DFT results

Compound & Space group & Case & Functional & D(E) averaged from about 0.2 eV below to about 0.2 eV above E$_{F}$ [states/eV per atom] \\
\hline
Al$_{2}$SeTe$_{2}$ & R$\bar{3}$m & - & PBE+D3(BJ) & 0.284 \\
Pb$_{5}$C$_{4}$Ge & R3m & at 0.5 GPa & GGA-PBEsol & 0.192 \\